The (001) surface plane of Sc3Zn4Al2 [C2/m] (14.5-Å-thick slab) was studied in r2SCAN+D3(BJ)-ATM, where its work function φ equals 3.79 eV. Within HISS, the (101) surface plane of Mg2La3In [P4/mmm] (14.8-Å-thick slab) is found to have a work function φ of 2.89 eV. The (100) surface plane of Ti6RhCu [I4/mmm] (6.4-Å-thick slab) was studied in HSE06 hybrid DFT, where its work function φ equals 4.02 eV. A (001) film of Sr5Sn2 (about 8 Å thick) was studied in WC, where its work function φ equals 2.92 eV. As incorporated on the Se sublattice (As_Se) (site 2 of 9) in a sheet of HfSn4SSe9 (1-in-18 replacement) was studied in r2SCAN meta-GGA (remark: doubtful), where its work function φ equals 6.03 eV. The (100) surface of SrScSn [P4/nmm] (11.9 Å film) was studied in DFT-LDA, where its work function φ equals 3.39 eV. Within DFT-LDA, a (001) film of Ca4Sn2N (about 7 Å thick (on the ordered crystal's own axes)) is found to have a work function φ of 3.45 eV. The (100) surface of TaW3 [Immm] (9.5 Å film) was studied in HSE06 hybrid DFT, where its work function φ equals 4.18 eV. Within r2SCAN meta-GGA, the (010) surface plane of BaAg2AlSe4 [I222] (10.7-Å-thick slab) is found to have a work function φ of 5.79 eV. The (10-10) surface plane of La3AuAl3Si2 [P-62m] (12.5-Å-thick slab) was studied in HISS, where its work function φ equals 2.44 eV. Within r2SCAN+rVV10, the (10-10) surface plane of Mg6ZnIn2 [P-62m] (21.0-Å-thick slab) is found to have a work function φ of 3.96 eV. The (11-20) surface plane of ScZrSnC [P-6m2] (8.3-Å-thick slab) was studied in DFT-LDA, where its work function φ equals 3.61 eV. Within BEEF-vdW, the (110) surface plane of Sr3Zn2Sn4 [C2/m] (8.7-Å-thick slab) is found to have a work function φ of 3.37 eV. Within WC, the (110) surface plane of tetrataenite (FeNi) (8.7-Å-thick slab) is found to have a work function φ of 4.28 eV. Within GGA-PBEsol, the (001) surface of VMoTaO6 [P-421m] (17.1 Å film) is found to have a work function φ of 4.23 eV. The (110) surface plane of Ti4CuZn [P4/mmm] (10.3-Å-thick slab) was studied in r2SCAN meta-GGA, where its work function φ equals 4.17 eV. Within TASK, the (110) surface plane of Hf2CrIn [P4/mmm] (11.5-Å-thick slab) (remark: doubtful) is found to have a work function φ of 4.03 eV. Within r2SCAN meta-GGA, a (101)-oriented film of Ti3MoCo2 (~9 Å thick ({310} of the parent cubic lattice)) is found to have a work function φ of 4.16 eV. Within r2SCAN meta-GGA, a (10-10)-oriented film of Zr3Ir2PdAl3 (~12 Å thick, indexed on the ordered crystal's axes, outermost Zr replaced by Ti) is found to have a work function φ of 4.28 eV. Within GGA-PBEsol, the (001) surface plane of MgB4 [Pnma] (7.4-Å-thick slab) is found to have a work function φ of 3.88 eV. Within DFT-LDA, a (001)-oriented film of Sc2NiAl4Si2 (~9 Å thick, indexed on the ordered crystal's axes, outermost Sc replaced by Mg) (remark: doubtful) is found to have a work function φ of 3.50 eV. The (001) surface plane of RhAsP [P21/c] (11.0-Å-thick slab) was studied in HSE06 hybrid DFT, where its work function φ equals 4.99 eV. Within GGA-PBEsol, the (101) surface of Nb2Si [I4/mcm] (5.9 Å film) is found to have a work function φ of 3.90 eV. Within GGA-PBEsol, the (110) surface plane of CoPt2Pd2 [I4/mmm] (5.7-Å-thick slab) is found to have a work function φ of 5.28 eV. The (100) surface plane of Ca2Pd2Cu [Immm] (8.5-Å-thick slab) was studied in rev-vdW-DF2, where its work function φ equals 3.43 eV. A (110)-oriented film of TiNbMnRu (~9 Å thick, outermost Mn replaced by Re) was studied in r2SCAN meta-GGA, where its work function φ equals 4.73 eV. Within GGA-PBEsol, the (110) surface plane of HfTiCu [P4/mmm] (8.6-Å-thick slab) is found to have a work function φ of 4.05 eV. Within HSE06 hybrid DFT, the (101) surface plane of RuIr5Ga4 [P4/mmm] (11.2-Å-thick slab) is found to have a work function φ of 4.48 eV. Within TM, a (110)-oriented film of Ca3Pd2Au (~7 Å thick, outermost Au replaced by Hg) is found to have a work function φ of 3.18 eV. Within r2SCAN+SOC, the (100) surface plane of CaSc2Pd2 [P4/mbm] (7.8-Å-thick slab) is found to have a work function φ of 3.53 eV. The (010) surface plane of V3W3Mo2 [Immm] (10.9-Å-thick slab) was studied in r2SCAN meta-GGA, where its work function φ equals 4.77 eV. Within SG4, the (100) surface plane of TiNb4 [C2/m] (13.4-Å-thick slab) is found to have a work function φ of 3.64 eV.